First-principles data

Crystal & System & Method & Remark & Result \\
\hline
a 4-layer stack of WS2 in AbA BcB CaC AcA stacking & sites lettered from the bottom, anions in capitals & HSE06 on r2SCAN+rVV10 geometries & not checked against measurements & theoretical band gap 1.68 eV \\
fluorine substituting for oxygen in amorphous indium zinc oxide with In:Zn = 1:1 & O site with Zn–O bonds of 1.95 and 2.08 Å and In–O bonds of 2.07 and 2.14 Å before substitution & HSE06 (relaxed in HSE06) & a learned potential made the glass; not checked against measurements; one site in one model; the ion has left its site, so it's more like an interstitial near a neutral vacancy & transition level below conduction band (+1/-1) -1.37 eV \\